Computed values

According to HSE06 (partly with r2SCAN force constants) + T-matrix and Boltzmann transport, Fe_i in c-boron nitride (charge +2, no free-carrier scattering, 1e20 defects/cm³, 300 K, relaxation-time approximation) (remark: the same calculation in r2SCAN missed its lab check on dopants that give free carriers; the defect's scattering is probably a little low; from a small supercell, whose images affect the defect strongly; rough, as a distortion around the defect is nearly unstable) has a 50% accumulation frequency of the lattice thermal conductivity of 12 THz and a Λph at 50% cumulative κph of 48 nm.
At the transition-state theory on optB88-vdW//r2SCAN+rVV10 level, MoCl5 adsorbed on a full inhibitor layer of butanoic acid (bound by nPrCOOH + NH2* → C4H7O2* + NH3; 4.3 per nm²), less one molecule per cell, on a-Si3N4 with 4.3 NH2/nm² and 4.3 NH/nm² (1.16 nm² cell) (remark: not checked against measurements; one patch of a glass that a learned potential made; the slab has a lower form; with estimated vibrations) shows an Arrhenius desorption activation energy of the intact molecule at 400 °C of 1.05 eV, a log10(k_des/s⁻¹) for molecular desorption at 250 °C of 8.9, a log10(k_des/s⁻¹) for molecular desorption at 400 °C of 11.2 and a log10(k_des/s⁻¹) for molecular desorption at 550 °C of 12.6.
According to DD-r2SCAN, V_Si-F_i in zinc-blende Si0.5Ge0.5 (#216) (an ordered alloy, net spin 2 μB at charge -1 and 1 μB at charge -2) (remark: the same atoms are lower as another defect; the spin is unsure; such values missed their lab check) has a structural relaxation energy of the q = -1 state from the atomic positions of the q = -2 state of 0.15 eV, a SHR in charge state -1, from the geometry of charge state -2 of 11, an effective phonon frequency ħΩ for charge state -1 in the -1/-2 configuration coordinate diagram of 14 meV, a structural relaxation energy of the q = -2 state from the atomic positions of the q = -1 state of 0.14 eV, a SHR in charge state -2, from the geometry of charge state -1 of 10 and an effective phonon frequency ħΩ for charge state -2 in the -1/-2 configuration coordinate diagram of 14 meV.
According to RPBE//rev-vdW-DF2, the transformation of surface-bound Ta(NH)Cl5 into surface-bound Ta(HCl)NCl4 on the nitrogen-terminated (10-11) face of epsilon-TaN (remark: this method puts whole depositions too far uphill) has a reaction energy for separately adsorbed reactants and products of 0.64 eV.
At the r2SCAN ΔSCF on r2SCAN+rVV10 geometries level, a C atom (bonded to H, 2 C and Co; one of 5 alike) of intact adsorbed CoCp(CO)2 on amorphous Al2O3 with 7.2 F per nm² (coverage 0.90 per nm²) (remark: its lab check passed, but had no case like this; one small patch, and a learned potential made the glass; the surface is metastable, as it has a lower form; a bond of the surface opens) shows an EB(C 1s) (adsorbate-free surface E_vac = 0, calibrated to one experimental line) of 291.13 eV.
According to PBE0-D3(BJ)//ωB97X-D3(BJ), the gas-phase dissociative ionization e⁻ + CH2FCHF2 → CHF2CHF⁺ + H + 2 e⁻ (parent molecule: 1,1,2-trifluoroethane) has a 0 K thermochemical limit for the reaction of 13.44 eV.
According to LAK on r2SCAN geometries, an O atom (bonded to 4 In; 3.00 Å from the defect) at interstitial H (charge +1; as a hydroxyl; nearest metals In at 2.4 Å, In at 2.4 Å, In at 2.8 Å, In at 2.9 Å and In at 3.3 Å) in amorphous In2O3 (remark: such values missed their lab check; a learned potential made the glass) has a ¹⁷O quadrupole coupling constant (C_Q) of 2.66 MHz.
At the r2SCAN+rVV10 level, the reaction Cu* + Hacac(g) → Cu vacancy holding 1 H + Cu(acac)(g) at a top Cu atom (originally bonded to 1 O) on adsorbate-free Cu2O(111) (1.24 nm² cell) (remark: this method missed its lab check on which materials etch; its electronic state is in doubt) shows an energy change of the overall reaction per etched atom of 1.74 eV.